A surface Zn atom (bonded to 4 O, and to O of the adsorbate; 1.4 Å below the adsorbate-free surface's top heavy atom) beside reacted HCOOH (split into CHO2 (on Zn) and H (on O)) on hydroxylated wurtzite ZnO(10-10), with 3.0 terminal OH, 3.0 bridging OH and 3.0 H2O per nm² of surface (at a coverage of 0.75/nm²) was studied in HSE06 ΔSCF on r2SCAN+rVV10 geometries (remark: its calibration, in a metal, may not carry over; other products may be lower), where its core-level Zn 2p3/2 binding energy (from the vacuum level of the adsorbate-free surface, calibrated to one measured line) equals 1026.34 eV.